First-principles data

| compound | case | method | remark | result |
|---|---|---|---|---|
| Si(100)-(2×1) with one Cl on each dimer atom and adsorbed AlCl3 | adsorbed as the whole molecule, 0.85 per square nanometre | HSE06-D3//r2SCAN+rVV10 | not checked against measurements | adsorption energy referenced to half a gas-phase Al2Cl6 molecule 0.15 eV |
| AlMe2Cl adsorbed on bare anatase TiO2(101) | coverage 0.86 per nm², intact | RPBE-D3//r2SCAN+rVV10 | not checked against measurements | adsorption energy referenced to half a gas-phase [AlMe2Cl]2 molecule -1.23 eV |
| AlMe2Cl adsorbed on bare α-quartz SiO2(0001), closed by siloxane bridges | coverage 0.70 per nm², intact | rev-vdW-DF2//r2SCAN+rVV10 | not checked against measurements | adsorption energy referenced to half a gas-phase [AlMe2Cl]2 molecule 0.16 eV |
| AlMe2Cl adsorbed on β-Si3N4(0001) with 6.0 Cl and 6.0 NH per nm² | coverage 0.67 per nm², intact | RPBE-D3//r2SCAN+rVV10 | not checked against measurements; at best metastable, as a reacted form is lower in r2SCAN+rVV10 | adsorption energy referenced to half a gas-phase [AlMe2Cl]2 molecule 0.22 eV |
| atomic P adsorbate on the Al(111) slab | lowest-energy site at a coverage of 2.0 P/nm² | r2SCAN+rVV10 on rescaled rev-vdW-DF2 geometries | the same calculation in rev-vdW-DF2 missed its lab check on pure metals | adsorption energy for PH3(g) + * → P* + 3/2 H2(g) (negative if exothermic) -0.94 eV |
| one Ar atom on free-standing monolayer h-BN with a four-atom hole (one N and its three neighbours) whose 6 rim atoms each carry one H | - | HSE06-D3(BJ) on r2SCAN+rVV10 geometries | r2SCAN+rVV10 missed its lab check on the few such cases measured | adsorption energy at the physisorption minimum (negative for binding) -0.120 eV |
| atomic O on the Si-terminated CoSi2(111) surface | 2.0 O atoms/nm², most stable site | BEEF-vdW on rescaled rev-vdW-DF2 geometries | the same calculation in rev-vdW-DF2 missed its lab check on pure metals; the thin clean slab is slightly more stable with its upper planes slid | adsorption energy Ead of oxygen with μ_O = E(H2O) − E(H2) (gas-phase molecules, Ead < 0 exothermic) -0.08 eV |
| one H2 molecule on free-standing pristine monolayer 1H-MoSe2 | - | r2SCAN+rVV10 | r2SCAN+rVV10 missed its lab check on the few such cases measured | adsorption energy at the physisorption minimum (negative for binding) -0.030 eV |
| Cl adsorbed on Al-terminated RuAl(100) | lowest-energy site at a coverage of 1.4 Cl/nm² | RPBE on rescaled rev-vdW-DF2 geometries | the same calculation in rev-vdW-DF2 missed its lab check on pure metals | adsorption energy (Cl taken from gaseous HCl minus ½ H2, negative if exothermic) -1.69 eV |
| one Ne atom on free-standing monolayer h-BN with a four-atom hole (one N and its three neighbours) whose 6 rim atoms are replaced by O | - | HSE06-D3(BJ) on r2SCAN+rVV10 geometries | r2SCAN+rVV10 missed its lab check on the few such cases measured | adsorption energy at the physisorption minimum (negative for binding) -0.031 eV |
| AlMe2Cl adsorbed on amorphous Al2O3 with 7.2 F per nm² | adsorbed as the whole molecule, 0.90 per square nanometre | HSE06-D3//r2SCAN+rVV10 | not checked against measurements; one small patch, and a learned potential made the glass; the surface is metastable, as it has a lower form; a bond of the surface opens | adsorption energy referenced to half a gas-phase [AlMe2Cl]2 molecule -1.30 eV |
| AlMe3 adsorbed on bare tetragonal SrTiO3(001), TiO2-ended | adsorbed as the whole molecule, 0.83 per square nanometre | r2SCAN+rVV10 | not checked against measurements; the real surface's reconstruction is left out; at best metastable, as a reacted form is lower in r2SCAN+rVV10 | adsorption energy relative to ½ Al2Me6 -1.90 eV |